* thermal atomic layer deposition of TaSi2 from TaI5 followed by SiH2Cl2 on the Si-terminated TaSi2(10-12) surface, doses: 10 Pa for 2 s then 100 Pa for 10 s, with 5 s purges: a mean-field microkinetic model on optB88-vdW//rev-vdW-DF2 (worse than guessing on published processes) (remark: this model missed its lab check; growth from the precursor alone may be false; some by-products' volatility is assumed; etching; that may be false, as this functional puts deposition too far uphill; the amount may depend on the film's assumed reach) net Si growth per cycle (300 °C) -7.2 atoms/nm², net Ta growth per cycle (300 °C) -3.6 atoms/nm²
* thermal ALD of TiSi2 on Si-terminated C49-TiSi2(021) (axes a < c < b) from Ti(N(CH3)2)2Cl2, then SiH2Cl2, doses: 10 Pa for 2 s then 100 Pa for 10 s, with 5 s purges: a mean-field microkinetic model on r2SCAN+rVV10//rev-vdW-DF2 (worse than guessing on published processes) (remark: this model missed its lab check; growth from the precursor alone may be false; the model has no sink for the precursor's carbon, so any that stays limits growth; some by-products' volatility is assumed; no growth of TiSi2, with solid Si3N4 favoured; that may be false, as this functional puts deposition too far uphill; not yet steady) net Si growth per cycle (300 °C) 0.021 atoms/nm², net Ti growth per cycle (300 °C) 0.011 atoms/nm²
* thermal ALD of ZrSi2 on Si-terminated ZrSi2(021) (axes c < a < b) from ZrCpCl3, then SiH3CH3, doses: 10 Pa for 2 s then 100 Pa for 10 s, with 5 s purges: a mean-field microkinetic model on optB88-vdW//rev-vdW-DF2 (worse than guessing on published processes) (remark: this model missed its lab check; the model has no sink for the precursor's carbon, so any that stays limits growth; no growth of ZrSi2, with solid SiC favoured; that may be false, as this functional puts deposition too far uphill) net Si growth per cycle (100 °C) 0.00 atoms/nm², net Zr growth per cycle (100 °C) 0.00 atoms/nm², net Si growth per cycle (200 °C) 0.00 atoms/nm², net Zr growth per cycle (200 °C) 0.00 atoms/nm², net Si growth per cycle (300 °C) 0.00 atoms/nm², net Zr growth per cycle (300 °C) 0.00 atoms/nm²
* TiSi by thermal ALD from Ti(N(CH3)2)4 (first pulse), SiCl4 (second pulse) and H2 (third pulse) on the Si-terminated TiSi(210) surface (axes b < c < a), doses: 10 Pa for 2 s then 100 Pa for 10 s then 100 Pa for 10 s, with 5 s purges: a mean-field microkinetic model on r2SCAN+rVV10//rev-vdW-DF2 (worse than guessing on published processes) (remark: this model missed its lab check; growth from the precursor alone may be false; the model has no sink for the precursor's carbon, so any that stays limits growth; saturation is unsure, as dense layers rebuild the surface; self-limited growth; the amount may depend on the film's assumed reach; the precursor alone deposits more if its residues can form a compound; growth that counts as self-limited may still rise with the dose) net Si growth per cycle (400 °C) 3.0 atoms/nm², net Ti growth per cycle (400 °C) 3.2 atoms/nm²
* thermal ALD process for Ti5Si3 with TiI4 as the first precursor and Si2H6 as the second reactant on Si- and Ti-co-terminated Ti5Si3(0001), doses: 10 Pa for 2 s then 100 Pa for 10 s, with 5 s purges: a mean-field microkinetic model on RPBE//rev-vdW-DF2 (worse than guessing on published processes) (remark: this model missed its lab check; some by-products' volatility is assumed; no growth of Ti5Si3; that may be false, as this functional puts deposition too far uphill) net Si growth per cycle (100 °C) 0.012 atoms/nm², net Ti growth per cycle (100 °C) 0.0059 atoms/nm², net Si growth per cycle (300 °C) 0.00 atoms/nm², net Ti growth per cycle (300 °C) 0.00 atoms/nm²
* WF6/SiH3N(CH3)2 thermal ALD of WSi2 (WF6 dosed first) on Si-terminated t-WSi2(112) (t = tetragonal), doses: 10 Pa for 2 s then 100 Pa for 10 s, with 5 s purges: a mean-field microkinetic model on RPBE//rev-vdW-DF2 (worse than guessing on published processes) (remark: this model missed its lab check; some by-products' volatility is assumed; saturation is unsure, as dense layers rebuild the surface; no growth of WSi2; that may be false, as this functional puts deposition too far uphill) net Si growth per cycle (200 °C) -0.0056 atoms/nm²